Ni3Cu2Ga in Cmmm, (010) surface, 10.9 Å film by HSE06 hybrid DFT → work function Φ 4.66 eV
TiWSiGe3 (100) surface in #5, 4.2 Å thick by r2SCAN meta-GGA → work function Φ 4.69 eV
Mo5W7 (100) surface in #12, 20.0 Å thick by HSE06 hybrid DFT → work function Φ 4.68 eV
Sn2Ni2ScLa (10-10) surface in #164, 3.8 Å thick by DFT (PBEsol) → work function Φ 4.40 eV
CoNi5 in P-6m2, (11-20) surface, 6.1 Å film by DFT (PBEsol) → work function Φ 4.65 eV
AlYMg, thin film exposing the (10-10) face, about 9 Å thick, with scandium in place of the outermost yttrium by DFT (PBEsol) → work function Φ 3.87 eV
FeCuO in P4/nmm, sheet, 1 layer by rVV10 (remark: not the ground state) → work function Φ 4.84 eV
Nb2TaHfS8, point defect Se_S (next to 2 Nb and 1 Ta) in a sheet, substitution level 1/24 by r2SCAN meta-GGA → work function Φ 5.59 eV
NbPtSi in Pnma, (010) surface, 5.7 Å film by r2SCAN meta-GGA → work function Φ 4.60 eV
ZnMo2 (10-10) surface in #164, 15.3 Å thick by DFT-LDA → work function Φ 4.36 eV
PtLaGe2 (001) surface in #63, 8.8 Å thick by HISS → work function Φ 3.99 eV
orthorhombic platinum silicide (001) surface, 5.9 Å thick by r2SCAN meta-GGA → work function Φ 4.80 eV; vs experiment: PtSi (Pnma): work function 4.97 eV
Rh5Nb (100) surface in #65, 7.7 Å thick by v2-sregTM → work function Φ 4.82 eV
VTiW2O8 (100) surface in #44, 10.1 Å thick by r2SCAN meta-GGA (remark: doubtful) → work function Φ 4.31 eV
Sr4Au2N in I4/mmm, (001) surface, 15.7 Å film by HISS → work function Φ 2.62 eV
t-tellurium (0001) surface, 15.9 Å thick by DFT (PBEsol) → work function Φ 4.45 eV; vs experiment: Te (P3121): work function 5 eV (photoelectric)
Cr2As (100) surface in #129, 7.0 Å thick by r2SCAN meta-GGA → work function Φ 4.19 eV
Sn2AuPdSr (100) surface in #129, 7.0 Å thick by r2SCAN meta-GGA → work function Φ 3.81 eV
Al4CuPt (100) surface in #12, 20.2 Å thick by r2SCAN meta-GGA → work function Φ 4.23 eV
W2NbGe2Si4 (110) surface in #107, 6.9 Å thick by r2SCAN meta-GGA → work function Φ 4.28 eV
InNiRhMg (110) surface in #216, 4.4 Å thick by HSE06 hybrid DFT → work function Φ 3.89 eV
ScPdCu in Cmcm, (100) surface, 6.4 Å film by r2SCAN meta-GGA → work function Φ 4.11 eV
TiY5N6 (010) surface in #12, 5.0 Å thick by HISS+SOC (remark: doubtful) → work function Φ 2.24 eV
FePt2 in I41/amd, (001) surface, 23.0 Å film by HISS → work function Φ 5.08 eV